Ge substituted at the W position in non-crystalline WSi2, mean over sites by PBEsol on r²SCAN geometries (remark: not checked against measurements; a learned potential made the glass; other atoms move most in some hops; sites were chosen for an easy hop of the host's atom) → barrier to hop into a neighbouring W vacancy 0.57 eV
amorphous indium gallium zinc oxide with an atomic ratio of In:Ga:Zn = 2:1:2, Zn atom (bonded to 4 O; 3.15 Å from the defect) at an O vacancy (charge +2; the missing O was bonded to 1 In and 3 Zn; nearest metals Zn at 1.9 Å, Zn at 2.4 Å, Zn at 2.4 Å, In at 2.6 Å and Zn at 3.1 Å) by LAK on r²SCAN geometries (remark: such values missed their lab check; a learned potential made the glass; the sign means little, as η is near 1) → quadrupole coupling C_Q of ⁶⁷Zn -14.3 MHz
amorphous indium gallium zinc oxide with an atomic ratio of In:Ga:Zn = 3:1:1, O atom (bonded to 1 In and 2 Ga at 1.84 to 2.13 Å), defect-free, quenched sample 6 by r²SCAN with semicore states (remark: such values missed their lab check; a learned potential made the glass) → quadrupole coupling C_Q of ¹⁷O 5.55 MHz
monoclinic gallium oxide, Au substitutional on Ga, on the Ga site with 6 O neighbours at a mean 2.00 Å, net spin 1 μB at charge -1 and 0 μB at charge -2 by HSE06 (remark: it has rearranged away from the named sites; a lower electronic state was found; the host also self-traps holes; such energies were too low in their lab check) → vertical emission energy if radiative (hole capture at charge -2) 1.96 eV
the aqueous cleavage of the Si-O bond of SiF3-OAl(OH)2(H2O) (a cluster model of a silicate of Al) by HF2⁻, 3 further explicit waters, etchant at 1 mol/L, associative path by LC-ωPBE-D3(BJ)/SMD//B3LYP-D4 (remark: this method missed its lab check; includes the metal's uptake of water; the metal may hold too few waters; forms with a further bridge, which can be much lower, were left out) → Gibbs energy of the fourth transition state relative to the separated reactants (Si-O breaks, 25 °C) -2.2 kJ/mol, Gibbs energy of the product complex relative to the separated reactants (25 °C) -20.4 kJ/mol
a-Ga-Zn-O (cation ratio Ga:Zn = 1:2), O atom (bonded to 1 Ga and 3 Zn; 3.40 Å from the defect) at an O vacancy (charge 0; the missing O was bonded to 1 Ga and 3 Zn; nearest metals Zn at 1.5 Å, Ga at 1.7 Å, Zn at 2.2 Å, Zn at 2.2 Å and Zn at 3.3 Å) by LAK on r²SCAN geometries (remark: such values missed their lab check; a learned potential made the glass) → quadrupole coupling C_Q of ¹⁷O 3.40 MHz
BaF2(111), reaction Ba* + 2 F* + 2 SiH4(g) → Ba vacancy + BaH2(g) + 2 SiH3F(g) at a top Ba atom (originally bonded to 7 F), 1.48 nm² cell by r²SCAN+rVV10 (remark: this method missed its lab check on which materials etch) → overall reaction energy per atom removed 8.54 eV
gaseous BH2(NMe2), name: (dimethylamino)borane by G0W0@ωB97X-D3(BJ)//ωB97X-D3(BJ) → binding energy of occupied level 7 (counted from the highest, with levels of like energy grouped) 16.0 eV, binding energy of occupied level 8 (counted from the highest, with levels of like energy grouped) 16.1 eV, binding energy of occupied level 9 (counted from the highest, with levels of like energy grouped) 17.7 eV
MoBr adsorbed on Mo/Si-terminated tetragonal MoSi2(110) by optB88-vdW//rev-vdW-DF2 (remark: the same calculation in rev-vdW-DF2 missed its lab check) → formation energy (against Mo(s), HBr(g) and H2(g)) -0.51 eV
CH2* → CH* + H* on Al/Ru-terminated RuAl(110) by harmonic transition-state theory on optB88-vdW//rev-vdW-DF2 (remark: the same calculation in rev-vdW-DF2 missed its lab check on barriers) → log10 of the forward rate constant in s⁻¹ (200 °C) 11.2, log10 of the forward rate constant in s⁻¹ (300 °C) 11.6, log10 of the forward rate constant in s⁻¹ (400 °C) 11.8, log10 of the backward rate constant in s⁻¹ (300 °C, per site at unit coverages) 5.4
a-Ga-Zn-O (cation ratio Ga:Zn = 2:1), O atom (of a hydroxyl; neighbours Zn at 1.85 Å (which has 4 O), Zn at 1.95 Å (3 O); H at 0.988 Å; 0.99 Å from the defect) at interstitial H (charge -1; as a hydroxyl; nearest metals Zn at 2.3 Å, Ga at 2.4 Å, Ga at 2.5 Å, Zn at 2.6 Å and Ga at 3.3 Å) by r2SCAN (remark: not checked against measurements; a learned potential made the glass; it may ionize in a larger cell; metals trap two of the electrons; without the cell's charged background, about 0.2 eV higher per unit of positive charge; with the core hole its sign may differ) → initial-state O 1s binding-energy shift (relative to its element's mean in the defect-free film) -0.48 eV, initial-state O 1s binding-energy shift (relative to the same atom without the defect) -0.85 eV
the aqueous cleavage of the Si-O bond of SiF3-OPO(OH)2 (a cluster model of phosphosilicate glass) by HF, 3 further explicit waters, etchant at 1 mol/L, associative path by LC-ωPBE-D3(BJ)/SMD//B3LYP-D4 (remark: this method missed its lab check) → Gibbs energy of the product complex relative to the separated reactants (25 °C) -44.8 kJ/mol